## (100) Sc4FeCo3 surface in I4/mmm, 8.7 Å film
DFT (PBEsol) results
surface energy: 2.02 J/m2

## Sc4Cu2ZnAl in R-3m, neutral Zn-on-Cu antisite, 32-atom cell
DFT (PBEsol) results
density of states N(E) averaged over approximately EF ± 0.4 eV: 0.864 states/eV per atom

## (11-20) Ca2AgAuAs2 surface in P-6m2, 8.8 Å film
rev-vdW-DF2 results
remark: doubtful: it includes the strain energy of another functional's geometry
surface energy: 0.92 J/m2

## Ti3C2Si MAX phase, Ge_C center, 1 in 16
DFT (PBEsol) results
density of states N(E) averaged over approximately EF ± 0.4 eV: 0.316 states/eV per atom

## NbMoRuC in P-6m2, Ta_Nb center, 1 in 8
DFT (r2SCAN) results
density of states N(E) averaged over approximately EF ± 0.4 eV: 0.587 states/eV per atom

## MnFe3Ni2 in C2/m
BLYP+SOC results
remark: doubtful
net magnetization: 0.85 μ_B/atom

## CeRu2P2 in I4/mmm
DFT (r2SCAN) results
density of states N(E) averaged over approximately EF ± 0.2 eV: 0.824 states/eV per atom

## delafossite PdCoO2 in R-3m, Li_Co center, 1 in 7
r2SCAN+rVV10 results
density of states N(E) averaged over approximately EF ± 0.4 eV: 0.423 states/eV per atom
degree of spin polarisation around EF: -20.17 %
largest atomic spin magnetic moment: 0.089 Bohr magnetons

## (010) Ca5MgS6 surface in C2/m, 11.8 Å film
DFT (r2SCAN) results
electron affinity: 1.73 eV

## (110) Hf2Nb2Zn surface in I4/mmm, 9.4 Å film
HSEsol results
density of states N(E) averaged over approximately EF ± 0.2 eV: 0.634 states/eV per atom

## zinc metasilicate in Ibam, Mn_Zn center, 1 in 8
r2SCAN+rVV10 results
calculated widest DOS gap near the Fermi level EF: 2.316 eV
calculated energy of the lowest unoccupied state relative to the highest occupied state: 2.316 eV

## BiGaSnTe in R3m, V_Bi× center, 28-atom cell
rVV10 results
density of states N(E) averaged over approximately EF ± 0.4 eV: 0.252 states/eV per atom

## (11-20) Ti4GaGeN2 surface in P-6m2, 7.5 Å film
DFT (LDA) results
remark: doubtful: it includes the strain energy of another functional's geometry
surface energy: 2.41 J/m2

## ScIn6GaN8 in Pm, V_In× center (site 5 of 6), 32-atom cell
hybrid DFT (HSE06) results
calculated widest DOS gap near the Fermi level EF: 1.053 eV
calculated energy of the lowest unoccupied state relative to the highest occupied state: 1.053 eV
total magnetic moment per cell: 3 Bohr magnetons
largest atomic spin magnetic moment: 0.751 Bohr magnetons

## Ni3Zn2O8 in C2/m, S_O center (next to 3 Ni), 6.25% S
DFT (r2SCAN) results
a: 9.325 Å
cell length b: 5.717 Å
cell length c: 4.998 Å
⟨d⟩ from the doped site to its 3 NNs: 2.000 Å
relative change in mean atomic volume: 2.874 %

## Ba5V5O14 in P-3m1, Y substituting for V (site 1 of 3), 1 in 5
PBEsol+SOC results
density of states N(E) averaged over approximately EF ± 0.4 eV: 0.262 states/eV per atom
total magnetic moment per cell: 5.003 Bohr magnetons
largest atomic spin magnetic moment: 1.725 Bohr magnetons
maximum magnitude of the site-projected orbital moment: 0.042 Bohr magnetons